Simulation summary

V$_{2}$In$_{3}$ intermetallic (C2/m) by HSE06 hybrid DFT → heat of formation 0.10 eV/atom
In2SnS (I-42d), +1.5% biaxial strain in the (001) plane by r2SCAN meta-GGA (remark: without LO-TO splitting) → ω$_{max}$(Γ) 219 cm^-1
WAu$_{3}$ intermetallic (P4/nmm) by r2SCAN meta-GGA → ρ 18.70 g/cm3, average nearest-neighbor distance 2.784 Å, lattice parameter a 3.369 Å, unit-cell parameter c 12.12 Å, average nearest-neighbor distance at the 9-coordinate W site 2.785 Å
SnGe$_{3}$Si$_{2}$N$_{8}$ (R-3m) by PET-OMat-S (machine-learned potential) → shear modulus (VRH average) 168.7 GPa, Hill Young's modulus E$_{H}$ 404.2 GPa, stiffness matrix element C11 478.3 GPa, stiffness matrix element C12 115.8 GPa, stiffness matrix element C13 82.25 GPa, stiffness matrix element C33 491.0 GPa
CrRh$_{2}$Sn intermetallic (I4/mmm) by PBEsol+SOC → theoretical electronic band gap 0.00 eV
Mg$_{4}$S$_{2}$SeTe (Cm) by HSE06 hybrid DFT → electron effective mass m* 0.29 mₑ
Hf$_{3}$Au$_{6}$Zn$_{2}$Ga intermetallic (Immm) by DFT-LDA (remark: doubtful: it includes the strain energy of another functional's geometry) → heat of formation -0.49 eV/atom
barium lanthanum tin oxide (BaLa$_{2}$SnO$_{6}$) (R3) by HSE06 hybrid DFT → theoretical smallest direct gap 5.070 eV
GaAlS$_{2}$Se (Cm), +1% equibiaxial strain in (100), other strain components zero by rVV10 → theoretical electronic band gap 1.49 eV
magnesium cadmium zinc oxide (MgCdZn$_{2}$O$_{4}$) (Cmmm) by HSE06 hybrid DFT → theoretical smallest direct gap 2.522 eV
Cd4SeTe3 (Pm) by HSE06 hybrid DFT → minimum distance from Te to its nearest neighbors 2.814 Å, longest Te–neighbour distance in the first coordination sphere 2.861 Å
HfAs2O6F2 (P-3m1) by rVV10 → lowest optical-branch frequency at the BZ center (negative for an imaginary mode) -45.79 cm^-1
Sr$_{3}$As$_{2}$P (P-62m) by DFT (PBEsol) → stiffness matrix element C44 31.70 GPa, max. Γ phonon freq. (computed cell) 399.0 cm^-1, Hill-averaged Poisson ratio 0.253, longitudinal wave velocity of the polycrystalline aggregate 4.377 km s⁻¹, transverse elastic wave velocity in the polycrystal 2.517 km s⁻¹, θ$_{D}$ from the mean sound velocity 270.9 K
IrRhZnGa (F-43m), +3% biaxial strain in the (110) plane, other dimensions held by r2SCAN meta-GGA → lowest optical-branch frequency at the BZ center (negative for an imaginary mode) 135.0 cm^-1
BaSbAs (Amm2) by HSEsol → theoretical electronic band gap 0.00 eV
alpha-WSnO$_{4}$, +0.5% (001) biaxial strain by DFT (PBEsol) → lowest optical-branch frequency at the BZ center (negative for an imaginary mode) 27.79 cm^-1
PbCl4 (C2/c), at 3 GPa by DD-r2SCANH → theoretical smallest direct gap 3.425 eV
TaVNi$_{6}$ intermetallic (Cmmm), uniaxially strained by +3% along [100] by r2SCAN meta-GGA → mean atomic volume 11.6 A^3/atom
LiPd$_{2}$Sn intermetallic (Fm-3m) by r2SCAN meta-GGA → heat of formation -0.65 eV/atom
vanadium cobalt selenide (V$_{6}$CoSe$_{2}$) (P-62m) by SCAN → density of electronic states g(E) within roughly 0.2 eV on either side of the Fermi level 0.964 states/eV per atom
lead indium iron fluoride (PbInFeF$_{6}$) (P3m1) by DFT (PBEsol) (remark: doubtful: the cell is unstable against strain in DFT) → stiffness matrix element C11 53.91 GPa, stiffness matrix element C12 23.45 GPa, stiffness matrix element C13 7.76 GPa, stiffness matrix element C33 30.54 GPa, stiffness matrix element C44 -287.2 GPa
Nb$_{5}$Zn intermetallic (P-62m) by DFT (PBEsol) → heat of formation 0.22 eV/atom
InAl$_{2}$P$_{2}$N (P3m1) by r2SCAN meta-GGA → electron effective mass m* 0.12 mₑ
Rb$_{2}$LuGaBr$_{3}$Cl$_{3}$ (P1) by PET-OMAD-S (machine-learned potential) (remark: doubtful: the cell and its end members may not have kept one structure) → energy of mixing ΔE$_{mix}$ (reference states: Rb$_{2}$LuGaBr$_{6}$ and Rb$_{2}$LuGaCl$_{6}$, both in space group R-3) -5.533 meV/atom
post-perovskite MgGeO$_{3}$ (Cmcm), +2% equibiaxial strain in (010), other strain components zero by r2SCAN meta-GGA → ΔE vs. the undeformed cell 11.25 meV/atom, mean biaxial stress (tension positive) 9.430 GPa
Ba2SrCaTe4 (Cmmm) by PBEsol+D3(BJ)-ATM → theoretical electronic band gap 1.32 eV
LuTi$_{2}$Al$_{4}$ intermetallic (I4/mmm) by DFT (PBEsol) → density of electronic states g(E) within roughly 0.4 eV on either side of the Fermi level 0.908 states/eV per atom, shear modulus (VRH average) 67.36 GPa, Hill Young's modulus E$_{H}$ 165.8 GPa, stiffness matrix element C11 171.8 GPa, stiffness matrix element C12 86.89 GPa, stiffness matrix element C13 61.85 GPa
Ga$_{4}$SiGeS$_{2}$ (I-4) by DD-PBE0 → theoretical electronic band gap 1.50 eV
mercury telluride (HgTe) (P3$_{2}$21), +1% (11-20) biaxial strain by DFT (PBEsol) → ΔE vs. the undeformed cell 1.081 meV/atom, mean biaxial stress (tension positive) 0.572 GPa
gadolinium gallium oxide (GdGa$_{3}$O$_{6}$) (R3), uniaxially strained by -2.4% along [0001] by PET-OMat-S (machine-learned potential) (remark: without LO-TO splitting) → ω$_{max}$(Γ) 645 cm^-1
Na2SICl3Br2 (Fmm2) by r2SCAN meta-GGA (remark: doubtful) → directionally averaged hole effective mass (harmonic mean) 1.056 mₑ
MgZnSe2 (R-3m), +1% biaxial strain in the (0001) plane by DFT (PBEsol) → lattice parameter a 3.833 Å, unit-cell parameter c 18.47 Å, ρ 5.250 g/cm3, average nearest-neighbor distance 2.678 Å, minimum distance from Mg to its nearest neighbors 2.733 Å, longest Mg–neighbour distance in the first coordination sphere 2.733 Å